First-principles data

formula; space group; case; functional; remark; CQ(⁶⁹Ga) [MHz]; site spin magnetisation (Voronoi-cell integration) [electrons]
wurtzite GaN; P63mc; Cr on Ga's site, charge 0, spin 3/2, about C1 symmetry, nucleus: Ga with 4 N at 1.95 Å, 3.2 Å from the atom with the most spin; PBEsol on HSE06 geometries; -; -2.22; 0.012
monoclinic gallia; -; complex formed by a N-for-O substitution and a Ga-site vacancy, charge +3, spin 1/2, on the Ga site with 4 O at a mean 1.84 Å and the O site with 3 Ga at a mean 1.91 Å, about Cs symmetry, nucleus: Ga with 4 O at 1.83 to 1.86 Å, 5.49 Å from the atom with the most spin; PBEsol on HSE06 geometries; -; 17.6; 0.002
IGZO; P2/m; complex formed by a W-for-In substitution and a Zn-site vacancy, Ga and Zn ordered in rows, charge +2, spin 1/2, on the In site with 6 O at a mean 2.19 Å, about C1 symmetry, nucleus: Ga with 4 O at 1.85 to 1.88 Å, 2.54 Å from the atom with the most spin; PBEsol on HSE06 geometries; not fully relaxed; 12.9; -0.003